{"compound": "Cu3Co4Ni5", "space_group": "Pmm2", "system": "at 15 GPa", "method": "r²SCAN", "computed band gap [eV]": 0.00}
{"compound": "ordered In0.25Al0.75As0.5P0.5", "space_group": "Pm", "method": "GGA-PBEsol", "energy of formation [eV/atom]": -0.41}